With ωB97M-V//ωB97X-D3(BJ), we obtain for the gas-phase silylation TaH3Cp2 + SiH4 → TaH3(SiH3)Cp + CpH (remark: not checked against measurements; the saddle lies below the separated products) an activation enthalpy at 298 K relative to the separated reactants on the singlet surface of 207.4 kJ mol⁻¹.
Calculations on the reaction Sr(CH3COO)* + F* + CH3COOH(g) → Sr(CH3COO)2* + HF(g) at a top Sr atom (originally bonded to 7 F) on (111) SrF2 (simulation cell with a 1.29 nm² cross-section parallel to the surface) with r²SCAN+rVV10 (remark: not checked against measurements) yield a reaction energy for uptake of the ligand of 0.08 eV.
With hybrid DFT (HSE06), we obtain for interstitial boron diffusion in zinc-blende GaSb in F-43m (path: the lowest for long-range travel, charge +1) (remark: not checked against measurements) a diffusion barrier of 0.88 eV.
Calculations on a 5-layer stack of H-MoTe2 in AbA BcB AbA CaC AbA stacking (stacking notation starts at the bottom, capitals mark anions) with HSE06 on r²SCAN+rVV10 geometries (remark: not checked against measurements) yield a mean electrostatic potential at the atomic positions in layer 2 referenced to that in layer 1 (bottom layer counted first) of -40.7 mV, a mean electrostatic potential at the atomic positions in layer 3 referenced to that in layer 2 (bottom layer counted first) of 50.8 mV, a mean electrostatic potential at the atomic positions in layer 4 referenced to that in layer 3 (bottom layer counted first) of 51.3 mV and a mean electrostatic potential at the atomic positions in layer 5 referenced to that in layer 4 (bottom layer counted first) of -57.3 mV.
With r²SCAN+rVV10, we obtain for a free-standing (110) film of 6 cation layers cut from rutile (P42/mnm) TiO2 (2×1 cell, bare, doped with 1 N for O and 1 F for O per 38 Å² cell, dopants in the second cation layer) (remark: not checked against measurements; the k-mesh can miss a band edge) an ionization energy of the surface near the dopants of 7.55 eV, an ionisation potential of the surface furthest from the dopants of 7.55 eV, a dopant-side electron affinity of 5.26 eV, a χ (surface far from the dopants) of 5.26 eV and a theoretical bandgap energy (counting any surface states) of 2.29 eV.
Calculations on a tellurium-for-oxygen substitution in alpha-Al2O3 in R-3c (spin magnetic moments of 0 and 1 μB in charge states +2 and +1, respectively) with DD-r²SCAN (remark: such values missed their lab check) yield a relaxation energy in charge state +2, from the equilibrium geometry of charge state +1 of 1.84 eV, a Huang–Rhys factor S for relaxation in charge state +2 from the geometry of charge state +1 of 34, an effective phonon energy ħΩ in charge state +2, along the +2/+1 configuration coordinate of 47 meV, a relaxation energy in charge state +1, from the equilibrium geometry of charge state +2 of 1.97 eV, a Huang–Rhys factor S for relaxation in charge state +1 from the geometry of charge state +2 of 43 and an effective phonon energy ħΩ in charge state +1, along the +2/+1 configuration coordinate of 40 meV.
With rev-vdW-DF2, we obtain for Hf(NH2)Br4(ads) on HfN(100) with Hf/N termination a smallest bond length between Hf of the adsorbate and N of the surface of 2.27 angstrom, a shortest hafnium-hafnium bond from adsorbate to surface of 3.30 angstrom, a smallest bond length between Br of the adsorbate and Hf of the surface of 2.71 angstrom, a smallest bond length between N of the adsorbate and Hf of the surface of 2.24 angstrom, a largest Hf-Br bond length inside the adsorbate of 2.73 angstrom and a r(Hf–N) within the adsorbate of 2.20 angstrom.
With HSE06 on r²SCAN geometries, we obtain for an O atom (of a hydroxyl; neighbours Zn at 2.07 Å (which has 4 O), Zn at 2.07 Å (4 O), Zn at 2.07 Å (4 O); H at 0.987 Å; 0.99 Å from the defect) at interstitial H (charge +1; as a hydroxyl; nearest metals Zn at 2.3 Å, Zn at 2.3 Å, Zn at 2.6 Å, Zn at 2.9 Å and In at 3.0 Å) in amorphous In-Zn oxide (In:Zn = 1:1) (remark: such values missed their lab check; a learned potential made the glass; the sign means little, as η is near 1) a ¹⁷O quadrupole coupling C_Q (eQV_zz/h) of 5.22 MHz and an electric field gradient asymmetry parameter of 0.96.